Simulation summary

[TM] Pt₇Co₄ (space group P-1): calculated band gap Eg = 0.00 eV